Computed values

DFT (r2SCAN) run on GaNbTi₂ (space group Cmcm) finished: avg. Bader charge (Ti) = 0.92 e, avg. Bader charge (Nb) = -0.44 e, avg. Bader charge (Ga) = -1.41 e
r2SCAN+U run on PuBiBa₂O₆ (space group C2/m) finished: avg. Bader charge (Ba) = 1.59 e, avg. Bader charge (Bi) = 1.96 e, avg. Bader charge (Pu) = 2.54 e, avg. Bader charge (O) = -1.28 e
DFT (r2SCAN) run on Rh₂GaLi₃O₆ (space group C2/m) finished: avg. Bader charge (Li) = 0.91 e, avg. Bader charge (Ga) = 1.93 e, avg. Bader charge (Rh) = 1.28 e, avg. Bader charge (O) = -1.20 e
DFT (r2SCAN) run on Sr2Mg4Pt3 (space group P-62m) finished: avg. Bader charge (Sr) = 1.35 e, avg. Bader charge (Mg) = 1.45 e, avg. Bader charge (Pt) = -2.84 e
DFT (r2SCAN) run on Ca3Al2As4 (space group C2/c) finished: avg. Bader charge (Ca) = 1.45 e, avg. Bader charge (Al) = 2.04 e, avg. Bader charge (As) = -2.11 e
r2SCAN+rVV10 run on ZrAg₂Fr₂Te₄ (space group C222) finished: avg. Bader charge (Fr) = 0.78 e, avg. Bader charge (Ag) = 0.04 e, avg. Bader charge (Zr) = 1.68 e, avg. Bader charge (Te) = -0.83 e
DFT (r2SCAN) run on Zn₆Pt₅Ca₃ (space group Pmmn) finished: avg. Bader charge (Ca) = 1.42 e, avg. Bader charge (Pt) = -1.22 e, avg. Bader charge (Zn) = 0.31 e
DFT (r2SCAN) run on Lu2OsAg (space group Fm-3m) finished: avg. Bader charge (Lu) = 1.52 e, avg. Bader charge (Os) = -2.11 e, avg. Bader charge (Ag) = -0.92 e
DFT (r2SCAN) run on AlFeMnTa (space group F-43m) finished: avg. Bader charge (Ta) = 0.47 e, avg. Bader charge (Mn) = -0.43 e, avg. Bader charge (Fe) = -0.81 e, avg. Bader charge (Al) = 0.77 e
r2SCAN+rVV10 run on InK₂Te₂ (space group Cmc2₁) finished: avg. Bader charge (K) = 0.79 e, avg. Bader charge (In) = 0.48 e, avg. Bader charge (Te) = -1.03 e
DFT (r2SCAN) run on Pd₃RhBa₆ (space group P2₁/c) finished: avg. Bader charge (Ba) = 1.05 e, avg. Bader charge (Rh) = -1.71 e, avg. Bader charge (Pd) = -1.52 e
DFT (r2SCAN) run on SnAuAg₆ (space group Pmm2) finished: avg. Bader charge (Ag) = 0.01 e, avg. Bader charge (Au) = -0.38 e, avg. Bader charge (Sn) = 0.30 e
DFT (r2SCAN) run on GaPtMgSc (space group F-43m) finished: avg. Bader charge (Sc) = 1.55 e, avg. Bader charge (Mg) = 1.60 e, avg. Bader charge (Pt) = -2.26 e, avg. Bader charge (Ga) = -0.89 e
DFT (r2SCAN) run on Na4Ga3Ge3O12Cl (space group P-43n) finished: avg. Bader charge (Na) = 0.89 e, avg. Bader charge (Ga) = 1.98 e, avg. Bader charge (Ge) = 2.49 e, avg. Bader charge (O) = -1.34 e, avg. Bader charge (Cl) = -0.87 e
r2SCAN+rVV10 run on Bi₂Ga₂Rb (space group I4/mmm) finished: avg. Bader charge (Rb) = 0.77 e, avg. Bader charge (Ga) = 0.16 e, avg. Bader charge (Bi) = -0.55 e
DFT (r2SCAN) run on PaCuGe (space group P-6m2) finished: avg. Bader charge (Pa) = 1.60 e, avg. Bader charge (Cu) = -0.67 e, avg. Bader charge (Ge) = -0.92 e